Calculated properties

Sr3CaBi6 (space group C2) by PBEsol → average distance between Ca and its 8 nearest neighbours 3.430 Å, average distance between Sr and its 8 nearest neighbours 3.494 Å